First-principles data

TiCoGe2 (P4/mmm, #123) by MACE-MPA-0 (machine-learned potential) → formation energy from the elements -0.2 eV/atom
tetragonal PbTiO3, +2% biaxial strain in the (001) plane by PBEsol → length of lattice vector a 3.953 angstrom, average nearest-neighbor distance 2.020 angstrom, minimum first-shell distance around Pb 2.534 angstrom; vs measured: unstrained PbTiO3 (tetragonal perovskite (E2_1), P4mm): a = 3.9, c = 4.14 Å